First-principles data

Within rev-vdW-DF2, a 5-atom Sn cluster on Si(100)-(2×1), with one H on each dimer atom (lowest form found, unreacted with the surface) (remark: the same calculation in r2SCAN+rVV10 missed its lab check; rests on an intact structure that is metastable against reacting with the surface) is found to have a dissociation energy into adsorbed 3-atom and 2-atom clusters of 2.44 eV.